{"compound": "NbWO5", "space_group": "P-1", "system": "(100) surface", "method": "r²SCAN", "surface energy per unit area [J/m²]": 0.8}
{"compound": "(201)-oriented tetragonal YPd4Si2 surface", "space_group": "P42/mnm", "method": "r²SCAN", "surface energy per unit area [J/m²]": 1.5}
{"compound": "(21-30)-oriented hexagonal Nb2FeCo3 surface", "space_group": "P63/mmc", "method": "r²SCAN", "surface energy per unit area [J/m²]": 2.8}
{"compound": "moganite (silicon(IV) oxide)", "system": "(110) facet", "experimental value": "SiO2 (phase not stated): mean surface energy 0.287 J/m²", "method": "r²SCAN+rVV10", "surface energy per unit area [J/m²]": 1.8}
{"compound": "(411)-oriented tetragonal Nb5GaSn2 surface", "space_group": "I4/mcm", "method": "r²SCAN+rVV10", "surface energy per unit area [J/m²]": 2.2}
{"compound": "(100)-oriented triclinic Ag2CdGeTe3Se surface", "space_group": "P1", "method": "r²SCAN+rVV10", "surface energy per unit area [J/m²]": 0.4}
{"compound": "(321)-oriented tetragonal Fe8Co surface", "space_group": "I4/mmm", "method": "r²SCAN", "surface energy per unit area [J/m²]": 2.7}
{"compound": "(001)-oriented tetragonal Ta3Te2 surface", "space_group": "I4/mmm", "method": "optB86b-vdW", "surface energy per unit area [J/m²]": 0.2}
{"compound": "Th2Ir6B", "space_group": "Fm-3m", "system": "(311) surface", "method": "r²SCAN", "surface energy per unit area [J/m²]": 2.2}
{"compound": "(111)-oriented monoclinic La7Cu16ScO32 surface", "space_group": "C2", "method": "r²SCAN", "remark": "may be polar", "surface energy per unit area [J/m²]": 1.3}
{"compound": "(0001)-oriented trigonal Rh2AlSi2 surface", "space_group": "P-3m1", "method": "r²SCAN", "surface energy per unit area [J/m²]": 1.4}
{"compound": "Ti4Fe2As3", "space_group": "Amm2", "system": "(131) surface, no spin", "method": "r²SCAN", "surface energy per unit area [J/m²]": 1.4}
{"compound": "(103)-oriented orthorhombic ZrNb2C2 surface", "space_group": "Immm", "method": "r²SCAN", "surface energy per unit area [J/m²]": 2.1}
{"compound": "(11-26)-oriented rhombohedral Na2Pb3Br8 surface", "space_group": "R-3m", "method": "r²SCAN+rVV10", "surface energy per unit area [J/m²]": 0.3}
{"compound": "(01-13)-oriented trigonal SnSb2Te3 surface", "space_group": "P3m1", "method": "r²SCAN+rVV10", "surface energy per unit area [J/m²]": 0.4}
{"compound": "(100)-oriented monoclinic Y15ScMo16O48 surface", "space_group": "Cm", "method": "r²SCAN+U", "surface energy per unit area [J/m²]": 1.7}
{"compound": "(20-1)-oriented monoclinic Hf2CuGe2 surface", "space_group": "C2/m", "method": "r²SCAN", "surface energy per unit area [J/m²]": 1.5}
{"compound": "(0001)-oriented rhombohedral ordered W0.875Mo0.125S2 surface", "space_group": "R3m", "method": "r²SCAN+rVV10", "surface energy per unit area [J/m²]": 0.2}
{"compound": "(0001)-oriented trigonal Ni2ZnGe2 surface", "space_group": "P-3m1", "system": "spin-restricted", "method": "r²SCAN", "surface energy per unit area [J/m²]": 1.1}
{"compound": "(11-20)-oriented hexagonal Ag3Au3In surface", "space_group": "P63/m", "method": "r²SCAN", "surface energy per unit area [J/m²]": 0.9}
{"compound": "(013)-oriented orthorhombic Zr15TaO32 surface", "space_group": "I222", "method": "r²SCAN", "remark": "perhaps lowered by a distortion", "surface energy per unit area [J/m²]": 1.4}
{"compound": "(100)-oriented monoclinic Pt3SnBi5 surface", "space_group": "P2/m", "method": "r²SCAN", "surface energy per unit area [J/m²]": 0.8}
{"compound": "(11-23)-oriented rhombohedral InGaAsP surface", "space_group": "R3m", "method": "r²SCAN", "surface energy per unit area [J/m²]": 0.7}
{"compound": "kyawthuite (BiSbO4)", "space_group": "C2/c", "system": "(11-1) surface", "method": "r²SCAN", "surface energy per unit area [J/m²]": 0.8}